Simulation summary

| Compound | Space group | Case | Functional | Remark | Result |
|---|---|---|---|---|---|
| LaNO2Ti (103) | I212121 | - | r2SCAN | - | specific surface energy 1.4 J/m^2 |
| In6Se7 | P21/m | - | Boltzmann equation in r²SCAN+rVV10 | without scattering by electrons | ratio of largest to smallest principal lattice thermal conductivity at room temperature from the phonon Boltzmann equation at the r²SCAN level 2.16; lattice thermal conductivity along the least conductive direction at room temperature (BTE, r2SCAN) 0.39 W/m-K; average lattice thermal conductivity at room temperature from the Boltzmann transport equation with r2SCAN 0.57 W/m-K |
| TlFeMo2O8 | P-3 | - | r²SCAN+U | - | compression modulus 16 GPa |
| GeS2Sc4 | Cmcm | - | r2SCAN | - | bandwidth of hyperbolic dispersion 0.00 eV; CIE 1976 a,b chroma 2; lightness index L* 69; redness (a*) -1; colour coordinate b* -1; lowest principal plasma energy 1.98 eV |
| AgN2P | I-42d | temperature: 900, bands: hse06, carriers: holes, doping: 19 | r²SCAN's bands fitted to HSE06's (with spin-orbit coupling) | - | band gap used in the calculation (HSE06 with spin-orbit coupling) 3.34 eV |
| Cs6F8Pb | R-3 | - | PBE0 | without LO-TO splitting | highest-frequency Γ mode without LO–TO splitting 301 cm^-1 |
| CuS8Zr4 | P3m1 | - | r2SCAN | - | polarised reflectance contrast ΔR at 633 nm 5 points; avg. imaginary dielectric constant from band-to-band transitions (800–2500 nm) 0.2; average C_abs/V of a small sphere in water (λ = 700–1350 nm) 0.58 μm² per μm³; average C_abs/V of a small sphere in water (λ = 400–700 nm) 10.6 μm² per μm³ |
| double perovskite In2MnNiO6 | - | - | HSE06 | - | computed minimum direct band gap 3.19 eV; computed SOC-corrected band gap 3.14 eV |
| AlCuSTe (20-1) | Cc | - | r²SCAN+rVV10 | - | specific surface energy 0.6 J/m^2 |
| Y2Mo2O7 | Fd-3m | - | r2SCAN | - | transparency bandwidth above the lowest plasmon energy 0.00 eV; bandwidth of hyperbolic dispersion 0.00 eV; CIE 1976 a,b chroma 9; lightness index L* 40; redness (a*) -2; colour coordinate b* -8.9 |
| La5SiTe4 | I4/m | - | r2SCAN | - | polarised reflectance contrast ΔR at 633 nm 2 points; avg. imaginary dielectric constant from band-to-band transitions (800–2500 nm) 2.9; average C_abs/V of a small sphere in water (λ = 700–1350 nm) 16.1 μm² per μm³; average C_abs/V of a small sphere in water (λ = 400–700 nm) 13.9 μm² per μm³ |
| CaCd2Pt | Pnma | - | r²SCAN, from the Fermi surface | - | average plasma frequency 3.88 eV |
| AlNi3O6 | P-3m1 | - | r2SCAN | the magnetic order is undecided | maximum local moment m_max 1.62 μB; magnetization 0.36 T; magnitude of the spin polarisation P at the Fermi energy 100 %; energy advantage of parallel spin alignment over the best alternative arrangement 1 meV per magnetic atom |
| HgLi2SnTe4 | I-42m | - | G0W0 from r²SCAN | - | onset energy of fast electron-initiated impact ionization (G0W0) 5.81 eV; computed G0W0 band gap used for the impact ionization rates 1.56 eV; G0W0 quasiparticle lifetime of electrons 15 eV above the conduction band minimum 0.56 fs |
| Tb2RhAl3 | P63/mmc | - | r2SCAN | - | electrical resistivity at 300 K 57 μΩ cm |
| DyO6SbTi | P312 | - | r²SCAN+rVV10 | - | volumetric mass density 6.38 g/cm^3; formation energy with respect to competing phases 30 meV/atom |